First-principles data

crystal	space group	system	theory	unit-cell parameter a [Å]	length of lattice vector b [Å]	unit cell dimension c [Å]	mean distance between the dopant and its 5 nearest neighbours [Å]	per-atom volume change ΔV/V_0 [%]
Sr-Ca-Pt-Ga compound Sr2CaPt4Ga3	C222	nickel on the platinum site (site 3 of 3), substituted fraction x = 1/12	DFT-PBEsol	6.019	5.983	11.27	2.619	-0.841